Simulation summary

Calculations on a neutral P antisite on the Ga site (site 7 of 8) in monoclinic Ga8P5Sb3 (space group Pm) (32 atoms per supercell, pure elements as reference) with DFT (r2SCAN) yield a formation enthalpy of 1.9 eV.